Hg4As2BrCl (Pmma, No. 51) | r2SCAN+rVV10 | theoretical density: 7.61 g cm⁻³ | formation energy ΔEcp relative to the most competing phases: 29 meV per atom | cohesive energy per atom: 1.79 eV/atom
Rb2SrTa2O7 (I4/mmm) | r2SCAN | theoretical density: 6.74 g cm⁻³ | formation energy ΔEcp relative to the most competing phases: -51 meV per atom | cohesive energy per atom: 6.24 eV/atom
hafnium titanium oxide (Hf3TiO8) (I-42m, No. 121) | r2SCAN | theoretical density: 9.04 g cm⁻³ | formation energy ΔEcp relative to the most competing phases: 35 meV per atom | cohesive energy per atom: 7.52 eV/atom
thallium scandium sulfide (TlScS2) (R-3m, No. 166) | r2SCAN+rVV10 | theoretical density: 5.69 g cm⁻³ | formation energy ΔEcp relative to the most competing phases: -27 meV per atom | cohesive energy per atom: 4.78 eV/atom
TlLiHPO3 (C2, No. 5) | r2SCAN+rVV10 | theoretical density: 5.12 g cm⁻³ | formation energy ΔEcp relative to the most competing phases: 1 meV per atom | cohesive energy per atom: 4.44 eV/atom; vs expt.: density = 4.91 g/cm³ (monoclinic, single crystal)
double perovskite MoMgBa2O6 | r2SCAN | theoretical density: 6.14 g cm⁻³ | cohesive energy per atom: 5.74 eV/atom
sodium platinum oxide (Na2PtO2) (Immm, No. 71) | r2SCAN+rVV10 | theoretical density: 6.81 g cm⁻³ | formation energy ΔEcp relative to the most competing phases: -17 meV per atom | cohesive energy per atom: 4.07 eV/atom
SrCaSi2P4 (I-4) | r2SCAN+rVV10 | theoretical density: 2.90 g cm⁻³ | formation energy ΔEcp relative to the most competing phases: 32 meV per atom | cohesive energy per atom: 4.31 eV/atom